{"compound": "trigonal V3W4C2N5", "space_group": "P3m1, trigonal", "system": "silicon substituting for carbon (Si_{C}) (site 1 of 2), doped with 16.7% silicon", "method": "HSE", "D(E) averaged from about 0.4 eV below to about 0.4 eV above EF [states/eV per atom]": 0.239}
{"compound": "Fr2KNiF6", "space_group": "I4/mmm", "system": "neutral Ni interstitial, 30-atom cell", "method": "EV93", "remark": "doubtful: the moment doesn't fit the electron count, so bands are partly filled on this k-mesh", "net spin magnetization integrated over the cell [μ_B]": 6.427, "maximum local spin moment [μ_B]": 1.722}
{"compound": "Sc2PdCu2", "space_group": "I4/mmm", "method": "DFT-LDA", "D(E) averaged from about 0.2 eV below to about 0.2 eV above EF [states/eV per atom]": 0.458}
{"compound": "cubic Rb2NbCl6", "space_group": "Fm-3m, cubic", "system": "oxygen substituting for chlorine (OCl), sublattice concentration 1/24", "method": "HSE", "D(E) averaged from about 0.4 eV below to about 0.4 eV above EF [states/eV per atom]": 0.351}
{"compound": "tetragonal ScHfZr2", "space_group": "P4/mmm, tetragonal", "system": "neutral antisite scandium on the hafnium sublattice (ScHf), pure-element reservoirs, 32-atom supercell", "method": "GGA-PBEsol", "energy of formation [eV]": -0.1}
{"compound": "triclinic Cs6Li6Fe6AsS11", "space_group": "P1, triclinic", "method": "PBEsol0", "remark": "doubtful", "calculated largest gap near EF [eV]": 1.831}
{"compound": "orthorhombic BaMgH4(110) surface", "space_group": "Cmcm, orthorhombic", "system": "7.9 Å thick", "method": "PBEsol+D3(BJ)", "remark": "doubtful: it includes the strain energy of another functional's geometry", "surface energy γ [J/m^2]": 0.8}
{"compound": "rhombohedral IrRh", "space_group": "R-3m, rhombohedral", "method": "HSE", "D(E) averaged from about 0.4 eV below to about 0.4 eV above EF [states/eV per atom]": 0.829}